Calculated properties

crystal  space group  method  volume per atom [Å3/atom]
MgSb4Se7  C2/m  r²SCAN+rVV10  27
NaLiCuBr3  P21/m, No. 11  r2SCAN  24
Mg4PdZn3  P4/mmm, No. 123  r2SCAN  17
Ca2Ni4AlP3  P-4m2  r2SCAN  14